DFT results

LaNBr [C2/m]; r²SCAN+D4; formation energy: -1.8 eV atom⁻¹
Ni4Bi3Sb (nickel bismuth antimonide) [Pmm2, No. 25]; r2SCAN; formation energy: 0.0 eV atom⁻¹